Task: estimate the r2SCAN+rVV10 result for the band of the O-H stretch of weakly hydrogen-bonded OH bonded to Si (one mode per cell) at the reacting site after the step Hf-O-H* + SiMe3(NMe2) → Hf-O-SiMe3* + HNMe2 (earlier: HfCl4 binds at O-H and loses Cl as HCl, then H2O replaces the grafted group's Cl with OH, releasing HCl (three times)) on low-cristobalite SiO2(101) (single-silanol coverage: 4.9 nm⁻²) (A_cell = 1.6 nm²) (remark: the product may have lower forms).
Answer: ⟨d⟩ of the stretching bonds 0.965 Å, bond-projected interatomic force constant in Cartesian coordinates 48.2 eV/Å² and d(H···C) 2.54 Å